When Sn4S6TeSe in Pm is calculated with DFT (LDA) (remark: doubtful: it includes the strain energy of another functional's geometry), the energy of mixing from Sn2S3Se and Sn2S3Te in the Pmn21 structure is 1.189 meV/atom.